DFT results

Calculations on orthorhombic HfTa₃Se₅O₃ (space group Pmm2, No. 25) with DFT (PBE) (remark: doubtful: it includes the strain energy of another functional's geometry) yield an enthalpy of mixing ΔH_mix from the Pmmm end members HfTa₃O₈ and HfTa₃Se₈ of 68.91 meV atom⁻¹.

With MACE-MPA-0 (machine-learned potential), we obtain for orthorhombic HfTa₃Se₃O₅ (space group Pmm2, No. 25) (remark: doubtful: the cell and its end members may not have kept one structure) an enthalpy of mixing ΔH_mix from the Pmmm end members HfTa₃O₈ and HfTa₃Se₈ of 66.59 meV atom⁻¹.